| compound | symmetry | system | functional | remark | result |
|---|---|---|---|---|---|
| C6H28N6S6Sn2 | P-1 | - | DFT (PBEsol) | without LO-TO splitting | top zone-centre optical mode 3305 cm⁻¹ |
| monoclinic Ag2Al5Cu2Rh | #8 | - | PET-OMat-S (machine-learned potential) | - | bulk modulus B0 102 GPa |
| tetragonal ordered RbTa0.25Nb0.75N2 | #81 | constrained to the K4TaNb3N8 lattice | DFT (r2SCAN) | - | threshold energy for strong absorption (10 per micrometer) 2.909 eV; reflectance R at λ = 589 nm 21.84 %; optical constant n at 589 nm 2.755; k (589 nm) 0.000; optical constant n at 193 nm 2.187; k (193 nm) 1.158 |
| tetragonal Ba3PbS4 | #123 | - | PET-OMat-S (machine-learned potential) | - | E_form -1.69 eV/atom |